Calculated properties

Ti2PtNiCu2Al2 in P-4m2, neutral Al on the Ni site, supercell of 32 atoms | DFT-HSE06 | density of states within about 0.4 eV of the Fermi energy: 0.263 states/eV per atom
VB in I4_1/amd | DFT-PBEsol | density of states within about 0.4 eV of the Fermi energy: 0.353 states/eV per atom